Simulation summary

## CaMgSi₂O₆ in non-crystalline form, reaction Mg-O + NH3 → Mg-NH2 + H-O of one molecule with one Mg-O bond, at one 2.1 Å bond picked for a low transition state, with the attacked Mg bonded to 5 O, and the leaving O to 1 Si, 2 Mg and 1 Ca at angles of 94°, 96° and 163° to the bond, with the molecule beside it, before it reacts
r²SCAN+rVV10 results
remark: a learned potential made the glass; other bonds change too
Bader charge of the attacked Mg: 1.68 e
Bader charge of the leaving O: -1.60 e
Bader charge of the molecule's N: -1.36 e
Bader charge of the transferred H: 0.52 e